WIrO4 (Cmmm), (100) surface, 6.5 Å film by DFT (PBE) -> density of states within about 0.2 eV of the Fermi energy 0.532 states/eV per atom
beta-Y2Si2O7 (C2/m), (110) surface, 5.4 Å film by DFT (PBEsol) -> mean nearest-neighbour distance 1.734 angstrom, slab thickness between the outermost nuclei 4.143 angstrom, shortest interatomic contact 1.622 angstrom
trigonal Si₂GeSn (P3m1) by r2SCAN meta-GGA (remark: doubtful: the gap is so narrow that the bands may be crossed or inverted) -> calculated E_g 0.1 eV
tetragonal SrCu₂Sb₂ (P4/nmm), Au-for-Cu substitution (Au(Cu)) (5-fold site), 25% Au doping by DFT (PBE) -> density of states within about 0.4 eV of the Fermi energy 0.284 states/eV per atom
triclinic SnPbSi₁₀Ge₁₂ (P1), neutral Si vacancy (V(Si)) (site 6 of 10), 24-atom supercell, referenced to the pure elements by r2SCAN meta-GGA -> E_form 2.5 eV
rhombohedral MgZnO₂(112̄0) slab (R3̄m), d_slab = 9.0 Å by DFT (PBE) (remark: doubtful: it includes the strain energy of another functional's geometry) -> E_surf 2.0 J/m2
anatase TiO₂(110) slab (I4₁/amd), d_slab = 6.7 Å by LDA+U (remark: doubtful: it includes the strain energy of another functional's geometry) -> E_surf 1.8 J/m2; vs experiment: TiO2 (anatase, I41/amd): mean surface energy = 0.7 J/m²
tetragonal B₄AsPSb₂ (P4̄2m) by DFT (PBEsol) -> volumetric mass density 5.415 g cm⁻³, mean nearest-neighbour distance 2.078 angstrom, average distance between As and its 4 nearest neighbours 2.110 angstrom, average distance between P and its 4 nearest neighbours 2.015 angstrom
Sn2CGe (R3m) by DFT (PBE) (remark: doubtful: it includes the strain energy of another functional's geometry) -> heat of formation 0.7 eV per atom
cubic Rb₈Se₃S (Pm3̄m) by PET-MAD-S 1.6+D3(BJ) (machine-learned potential) -> V/N 41 A^3/atom
orthorhombic SrHfO₃(001) slab (Pnma), d_slab = 8.6 Å by DFT (PBEsol) -> E_surf 1.4 J/m2
monoclinic Al₂SbBi (Pm), neutral Sb vacancy (V(Sb)) (site 1 of 3), 24-atom supercell, referenced to the pure elements by DFT (PBEsol) -> E_form 3.1 eV
tetragonal Na₂HF(110) slab (P4/mmm), d_slab = 9.4 Å by DFT (PBEsol) -> E_surf 0.2 J/m2
YAlSc4In2N8 (C2/m) by TPSS -> m_h* (harmonic average over directions) 0.476 m₀
rhombohedral MgZnSiGeO₆ (R3), Sb-for-Mg substitution (Sb(Mg)), 1 out of 4 by DFT (PBE) -> substitutional energy 7.4 eV
monoclinic In₂GaSe₂S (Cm), freestanding sheet, 1L by PBEsol+D3 (remark: doubtful) -> ionization potential (IP) 5.9 eV
WMoSe4 (P-6m2), Ta substituting for W, 1 in 4 by DFT (PBE) (remark: doubtful: the moment doesn't fit the electron count, so bands are partly filled on this k-mesh) -> total spin moment per cell 0.625 μ_B, largest on-site spin moment 0.139 μ_B
tetragonal PbSnO₂ (P4mm), freestanding sheet, 1L by HSE06@PBE (remark: doubtful) -> ionization potential (IP) 5.0 eV
HfMoN2 (P-6m2), (11-20) surface, 6.0 Å film by DFT (PBEsol) -> mean nearest-neighbour distance 2.063 angstrom, slab thickness between the outermost nuclei 4.513 angstrom, shortest interatomic contact 1.996 angstrom
2H-AlP(112̄0) slab, d_slab = 7.7 Å by AM05 -> E_surf 0.9 J/m2
chalcopyrite CuGaSe₂(110) slab, d_slab = 6.0 Å by PBE+U -> calculated E_g 1.7 eV; vs experiment: bulk CuGaSe2 (I-42d): band gap = 1.68 eV (bulk)
rhombohedral Sc₃GaN₄ (R3̄m), S-for-N substitution (S(N)) (next to 3 Ga and 3 Sc), 1 out of 16 by r2SCAN meta-GGA -> cell parameter a 3.176 angstrom, c-axis length 30.89 angstrom, average bond length at the dopant site (6 nearest neighbors) 2.386 angstrom, atomic volume change ΔΩ/Ω_0 3.433 %
hexagonal CsZrBr₃(101̄0) slab (P6₃/mmc), d_slab = 6.9 Å by WC (remark: doubtful: it includes the strain energy of another functional's geometry) -> E_surf 0.1 J/m2
CuAl₂O₄ spinel by PBE+D3(BJ) (remark: doubtful) -> density of states within about 0.4 eV of the Fermi energy 0.446 states/eV per atom, electron spin polarization in an energy window around E_F -76.98 %
trigonal InGaSeTe (P3m1), freestanding sheet, 2 monolayers by PBE+D3(BJ) (remark: doubtful) -> ionization potential (IP) 5.4 eV
4Hb-TaSe₂ by DFT (PBE) -> density of states within about 0.4 eV of the Fermi energy 0.532 states/eV per atom
Li8Se3SO16 (P1) by r2SCAN+rVV10 (remark: doubtful: it includes the strain energy of another functional's geometry) -> E_mix (ref. Li₂SO₄ and Li₂SeO₄, both P21/c) 1.649 meV per atom
tetragonal TbVO₄ (I4₁/amd) by SCAN -> largest on-site spin moment 5.878 μ_B
cubic CaF₂ (Fm3̄m), Se-for-F substitution (Se(F)), 1 out of 16 by DFT (PBEsol) (remark: doubtful: the cells may differ in a second way, such as a distortion that only some of them made, so their differences needn't come from the stated change) -> substitutional energy 8.4 eV
trigonal WMoN₂ (P3̄m1) by r2SCAN+D3(BJ) -> density of states within about 0.2 eV of the Fermi energy 0.421 states/eV per atom, ⟨v_F⟩ 7.658 10⁵ m/s
RuPtCu2Al8 (C222), neutral Al vacancy (next to 11 Al, 2 Cu, 1 Pt and 1 Ru), 36-atom cell by DFT (PBE) -> density of states within about 0.4 eV of the Fermi energy 0.406 states/eV per atom
trigonal Zn₂PBr (P3m1), freestanding sheet, 2 monolayers by DFT-LDA -> WF 4.4 eV